PBE predicts that the (110) surface of thortveitite (Sc2Si2O7) in C2/m (10.2 Å film) has a surface energy γ of 0.80 J/m2.
MACE-MPA-0 (machine-learned potential) predicts that the (0 0 1) surface plane of rutile SnO2 in P4_2/mnm (slab thickness = 9.6 Å) has a surface energy γ of 1.77 J/m2.
PBE predicts that the (0001) surface of β-Si3N4 in P63/m (4.4 Å film) (remark: doubtful: it includes the strain energy of another functional's geometry) has a surface energy γ of 2.79 J/m2. Measurements on Si3N4 (phase not stated) find a mean surface energy of 1.8 J/m² (clean powder surface).
PBE gives the (100) surface of CoCrSi2 in P21 (13.7 Å film) a surface energy γ of 2.44 J/m2.